DFT results

Nb3VP4 (P3m1, no. 156) by PET-OMat-S (machine-learned potential) (remark: doubtful: it relaxed to a cell whose proportions differ from the given one's by over 8%) -> shear modulus (Hill average) 64.89 GPa, Young's modulus (Hill average) 170.9 GPa, elastic constant C11 204.3 GPa, elastic constant C12 104.7 GPa, elastic constant C13 146.8 GPa, elastic constant C33 217.6 GPa
wurtzite AlAs by r²SCAN -> shear modulus (Hill average) 43.92 GPa, Young's modulus (Hill average) 110.6 GPa, energy relative to the zinc blende structure 6.45 meV/atom, Poisson's ratio (Hill average) 0.259, Vickers hardness (empirical estimate) 6.633 GPa; vs measured: AlAs (F-43m): shear modulus 44 GPa, Young's modulus 116 GPa; AlAs (sphalerite, F-43m): microindentation hardness 5 GPa (50 g load); AlAs (zincblende, F-43m): Poisson's ratio 0.3
CsMgBeCl5 (P1, no. 1) by r²SCAN -> shear modulus (Hill average) 5.50 GPa, Young's modulus (Hill average) 13.85 GPa, highest zone-centre vibration of the computed cell 634.9 cm⁻¹, Poisson's ratio (Hill average) 0.260, longitudinal speed of sound in a polycrystal 2.612 km/s, transverse speed of sound in a polycrystal 1.487 km/s
Cd2Zn2Se3Te (Pm, no. 6) by PET-OMAD-S (machine-learned potential) -> shear modulus (Hill average) 18.73 GPa, Young's modulus (Hill average) 50.17 GPa, Poisson's ratio (Hill average) 0.339, longitudinal speed of sound in a polycrystal 3.701 km/s, transverse speed of sound in a polycrystal 1.825 km/s, elastic Debye temperature 204.4 K
Ca2Sc2O5 (C2/m) by PBEsol -> shear modulus (Hill average) 68.74 GPa, Young's modulus (Hill average) 177.7 GPa, Poisson's ratio (Hill average) 0.292, longitudinal speed of sound in a polycrystal 8.024 km/s, transverse speed of sound in a polycrystal 4.346 km/s
Rb2NaP (P63/mmc, no. 194) by LDA -> shear modulus (Hill average) 11.18 GPa, Young's modulus (Hill average) 28.05 GPa, elastic constant C11 37.58 GPa, elastic constant C12 13.58 GPa, elastic constant C13 11.33 GPa
Au2Ag3 (Immm, no. 71) by EAM (force field) -> shear modulus (Hill average) 34.30 GPa, Young's modulus (Hill average) 94.33 GPa, Poisson's ratio (Hill average) 0.375, longitudinal speed of sound in a polycrystal 3.475 km/s, transverse speed of sound in a polycrystal 1.554 km/s, elastic Debye temperature 203.9 K
HfMoB2 (Amm2) by PET-OMAD-S (machine-learned potential) -> shear modulus (Hill average) 174.1 GPa, Young's modulus (Hill average) 417.4 GPa, Poisson's ratio (Hill average) 0.199, longitudinal speed of sound in a polycrystal 6.511 km/s, transverse speed of sound in a polycrystal 3.993 km/s, elastic Debye temperature 585.5 K
ZrMoV4 (F-43m, no. 216) by PET-OMat-S (machine-learned potential) -> shear modulus (Hill average) 27.15 GPa, Young's modulus (Hill average) 76.91 GPa, elastic constant C11 188.9 GPa, elastic constant C12 135.0 GPa, elastic constant C44 27.27 GPa, Poisson's ratio (Hill average) 0.416
HfTeH2 (Pmn21, no. 31) by MACE-MPA-0 (machine-learned potential) -> shear modulus (Hill average) 56.10 GPa, Young's modulus (Hill average) 133.9 GPa, Poisson's ratio (Hill average) 0.194, longitudinal speed of sound in a polycrystal 4.029 km/s, transverse speed of sound in a polycrystal 2.483 km/s, elastic Debye temperature 337.9 K
Sr2BiSbO6 (C2/m, no. 12) by MACE-MPA-0 (machine-learned potential) -> shear modulus (Hill average) 43.59 GPa, Young's modulus (Hill average) 116.5 GPa, highest zone-centre vibration of the computed cell 672.9 cm⁻¹, Poisson's ratio (Hill average) 0.336, longitudinal speed of sound in a polycrystal 5.200 km/s, transverse speed of sound in a polycrystal 2.582 km/s
NaCdSb (P4/nmm, no. 129) by PET-OMat-S (machine-learned potential) -> shear modulus (Hill average) 8.82 GPa, Young's modulus (Hill average) 23.65 GPa, elastic constant C11 47.64 GPa, elastic constant C12 15.01 GPa, elastic constant C13 14.75 GPa, elastic constant C33 39.47 GPa
Fe6GaGe (P4/mmm, no. 123) by MACE-MPA-0 (machine-learned potential) -> shear modulus (Hill average) 55.63 GPa, Young's modulus (Hill average) 149.4 GPa, elastic constant C11 188.2 GPa, elastic constant C12 144.0 GPa, elastic constant C13 145.3 GPa, elastic constant C33 182.8 GPa
Ba2Ru4Ge2AsP (Amm2) by PET-OMAD-S (machine-learned potential) -> shear modulus (Hill average) 49.13 GPa, Young's modulus (Hill average) 120.5 GPa, highest zone-centre vibration of the computed cell 379.1 cm⁻¹, Poisson's ratio (Hill average) 0.226, longitudinal speed of sound in a polycrystal 4.251 km/s, transverse speed of sound in a polycrystal 2.528 km/s
HgCd3SeTe3 (P3m1, no. 156) by PET-OMat-S (machine-learned potential) -> shear modulus (Hill average) 13.69 GPa, Young's modulus (Hill average) 36.40 GPa, elastic constant C11 55.55 GPa, elastic constant C12 29.54 GPa, elastic constant C13 21.91 GPa, elastic constant C33 62.23 GPa
In3Al2P2Sb3 (R3m, no. 160) by SevenNet-0 (machine-learned potential) -> shear modulus (Hill average) 16.67 GPa, Young's modulus (Hill average) 44.59 GPa, elastic constant C11 69.15 GPa, elastic constant C12 34.77 GPa, elastic constant C13 32.40 GPa, elastic constant C33 74.90 GPa
Pt2SeS (Fmmm, no. 69) by PBEsol -> shear modulus (Hill average) 27.25 GPa, Young's modulus (Hill average) 76.51 GPa, highest zone-centre vibration of the computed cell 399.4 cm⁻¹, Poisson's ratio (Hill average) 0.404, longitudinal speed of sound in a polycrystal 4.005 km/s, transverse speed of sound in a polycrystal 1.609 km/s
MgSc3Co2 (P4/mmm, no. 123) by PBEsol -> shear modulus (Hill average) 40.06 GPa, Young's modulus (Hill average) 102.0 GPa, elastic constant C11 168.3 GPa, elastic constant C12 37.32 GPa, elastic constant C13 55.99 GPa, elastic constant C33 76.73 GPa
NaSr2InI4Br2 (P1, no. 1) by MACE-MPA-0 (machine-learned potential) -> shear modulus (Hill average) 4.76 GPa, Young's modulus (Hill average) 12.94 GPa, highest zone-centre vibration of the computed cell 144.6 cm⁻¹, energy of mixing from NaSr2InBr6 and NaSr2InI6 in the R3 structure 7.080 meV/atom, Poisson's ratio (Hill average) 0.359, longitudinal speed of sound in a polycrystal 2.410 km/s
MgAg2GeS4 (I-42m) by LDA -> shear modulus (Hill average) 16.02 GPa, Young's modulus (Hill average) 44.66 GPa, elastic constant C11 81.12 GPa, elastic constant C12 64.62 GPa, elastic constant C13 63.18 GPa
Cs2HfCl4Br2 (C2/m) by optB88-vdW -> shear modulus (Hill average) 8.86 GPa, Young's modulus (Hill average) 22.78 GPa, Poisson's ratio (Hill average) 0.286, longitudinal speed of sound in a polycrystal 2.622 km/s, transverse speed of sound in a polycrystal 1.436 km/s
KNa2VO4 (I-42m, no. 121) by vdW-DF3-opt2 -> shear modulus (Hill average) 18.57 GPa, Young's modulus (Hill average) 49.02 GPa, elastic constant C11 105.3 GPa, elastic constant C12 24.28 GPa, elastic constant C13 34.43 GPa
Ga7N2P5 (R3m) by SevenNet-l3i5 (machine-learned potential) -> shear modulus (Hill average) 39.73 GPa, Young's modulus (Hill average) 103.4 GPa, elastic constant C11 139.3 GPa, elastic constant C12 63.01 GPa, elastic constant C13 50.78 GPa, elastic constant C33 175.7 GPa
KLiSe (P4/nmm, no. 129) by PET-OMAD-S (machine-learned potential) -> shear modulus (Hill average) 15.37 GPa, Young's modulus (Hill average) 38.18 GPa, elastic constant C11 48.68 GPa, elastic constant C12 11.34 GPa, elastic constant C13 16.54 GPa, elastic constant C33 36.36 GPa